compound, symmetry, system, method, result
TiAl3Cu12, Fmm2, +0.5% uniaxial strain along [100], r2SCAN, d_max from Cu to its first coordination shell 2.655 Å; mean strain normal to the load axis -0.118 %
Eu2Pt6Si, C2/m, -, EV93, magnetic moment 1.48 μ_B/atom
ScIn2YN4, Pmm2, -, PBEsol, hole effective mass (harmonic mean over directions) 1.312 mₑ; Hill shear modulus 38.07 GPa; Hill Young's modulus EH 104.1 GPa; VRH Poisson's ratio 0.367; longitudinal wave velocity of the polycrystalline aggregate 5.723 km s⁻¹
IrMoO5, Amm2, at 4 GPa, PBEsol+DMFT, maximum long-time d-shell magnetic moment in the paramagnetic phase 0.048 Bohr magnetons; instantaneous d-shell moment (maximum over sites) 1.579 Bohr magnetons; ratio of the quasiparticle effective mass to the band mass 1.036
Rb3TaTe4, I-43m, -, HSE06, unit-cell edge length a 8.919 Å; calculated density 4.437 g/cm3; mean nearest-neighbour (NN) spacing 3.000 Å; minimum first-shell distance around Te 2.615 Å; d_max from Te to its first coordination shell 2.615 Å
TaNb2, Fd-3m, -, WC, DOS within ~0.2 eV of EF 0.783 states/eV per atom
La4Zr3ScBi2Sb2, C2, -, HSE12s, calculated E_gap 0.00 eV
Sr2ZnO3, P-3m1, -, HSE06, formation energy -2.21 eV per atom
Cu3AsTe4, Pmn2_1, "+1.5% biaxial strain in (001), no Poisson relaxation", r2SCAN, mean nearest-neighbour (NN) spacing 2.580 Å; minimum first-shell distance around Te 2.555 Å; d_max from Te to its first coordination shell 2.721 Å
Pb3CdSe4, P4/mmm, under biaxial strain of +2% in the (100) plane, r2SCAN, strain energy Es 6.273 meV/atom; mean biaxial stress (tension positive) 1.805 GPa
L21 InMnAu2, -, -, r2SCAN+SOC, DOS within ~0.2 eV of EF 0.336 states/eV per atom; maximum local spin moment 4.122 Bohr magnetons; largest single-atom μ_orb (magnitude) 0.013 Bohr magnetons
Nb3WTe2S2Se4, Pm, -, rev-vdW-DF2, DOS within ~0.4 eV of EF 0.665 states/eV per atom